DFT results

Q: What does PBEsol give for MgLa2O4 (space group I4/mmm) (+1.5% shear strain between [110] and [001])?
A: The computed band gap is 2.35 eV.

Q: What does HSE06 give for MoOSe (space group P2_13, #198)?
A: The computed band gap is 0.00 eV.

Q: What does WC give for InBN2 (space group R3m, #160)?
A: The computed band gap is 0.84 eV.

Q: What does HSE06 give for LiAlTi2O6 (space group Pmm2)?
A: The computed band gap is 4.67 eV.

Q: What does mBJ give for Sn3PbSe4 (space group Pm-3m)?
A: The computed band gap is 0.00 eV.

Q: What does optB88-vdW give for Sb4NBr (space group P3m1, #156) (in the Sb4NI lattice)?
A: The computed band gap is 0.00 eV.

Task: estimate the HSE03 result for tetragonal ZrO2.
Answer: computed band gap 5.45 eV
Experimentally, it has a band gap of 5.8 eV (tetragonal).

Q: What does PBEsol give for BiScO3 (space group Pnma)?
A: The computed band gap is 2.81 eV.

Task: estimate the HSE06 result for S (space group P3221).
Answer: computed band gap 2.93 eV
As measured, S (native sulfur, Fddd) has a band gap of 2.6 eV (approximate).

Task: estimate the GW (G0W0@PBE) result for TiO2 (space group P42/nmc).
Answer: computed band gap 3.84 eV
Measurements on TiO2 (anatase, I41/amd) find a band gap of 3.2 eV (bulk value).

Q: What does LDA give for α-Sn2P2O7 (biaxially strained by -0.5% in the (001) plane)?
A: The computed band gap is 3.11 eV.

Task: estimate the revPBE result for PtAuAg2Zn4 (space group Pmmm) (on the lattice of PtAuCu2Zn4).
Answer: computed band gap 0.00 eV